First-principles data

wurtzite magnesium sulfide was studied in DFT-PBEsol, where its energy relative to the zinc blende structure equals -9.37 meV/atom.

cobalt mononitride [P$\bar{6}$m2, No. 187] was studied in WC (remark: doubtful: it includes the strain energy of another functional's geometry), where its energy relative to the zinc blende structure equals 444.5 meV/atom.